{"compound": "ordered Al0.5Ga0.5N", "space_group": "No. 160", "system": "+0.8% biaxial strain in the (0001) plane", "method": "vdW-DF-C09", "atomic volume [Å³ per atom]": 11.2}